Compound	Space group	System	Method	Result
NaZnBO3	C2/c	-	LAK	hole mass (harmonic mean over directions) 1.407 m_e
Bi4SeS5	-	sheet	PET-MAD-S 1.6+D3(BJ) (machine-learned potential)	energy of formation -0.39 eV/atom